| Crystal | Case | Method | Remark | Equivalent sphere diameter above which it is more stable than the rutile (P42/mnm) phase (at that phase's density) [nm] |
|---|---|---|---|---|
| Wulff-shaped particle of α-PbO2-type (Pbcn) TiO2 | Δμ$_{H2O}$ = -1.5 eV (vs. the gas-phase H2O molecule, 0 K), using only bulk and surface energies | r2SCAN on r2SCAN+rVV10 geometries | the same calculation in r2SCAN+rVV10 missed its lab check; probably wrong, as the bulk phases come out in the wrong order | 32 |